| Crystal | Space group | System | Theory | Remark | Result |
|---|---|---|---|---|---|
| LaIrSbO(100) | P4/nmm | 8.4 Å film | r2SCAN+D3(BJ)-ATM | - | mean density of states in a window of roughly ±0.2 eV centred on E_F 0.223 states/eV per atom |
| Rh4Ni | I4/mmm | neutral C in an interstitial position, 25-atom cell | DFT-PBEsol | - | mean density of states in a window of roughly ±0.4 eV centred on E_F 1.371 states/eV per atom |
| Cs3PtO4(100) | I4/mmm | 16.8 Å film | DFT-r2SCAN | - | mean density of states in a window of roughly ±0.2 eV centred on E_F 1.445 states/eV per atom |
| Al4P2BiAs | I-4 | - | rSCAN | - | mean atomic volume 23.5 Å^3/atom |
| Ga2SSeTe(010) | Cm | 7.8 Å film | DFT-r2SCAN | - | electron affinity (EA) 3.76 eV |
| La8Rh5Co | I-4 | Ru incorporated on the Rh sublattice (site 1 of 2), 1 in 10 | DFT-PBEsol | - | mean density of states in a window of roughly ±0.4 eV centred on E_F 0.600 states/eV per atom |
| InBP2 | P3m1 | - | PET-OMat-S (machine-learned potential) | - | lowest zone-center optical phonon frequency (negative if imaginary) 75.48 1/cm |
| chalcopyrite CuBSe2 | - | Pd incorporated on the Cu sublattice, 6.25% Pd | DD-RSH-CAM | doubtful | calculated width of the largest electronic gap close to E_F 1.576 eV |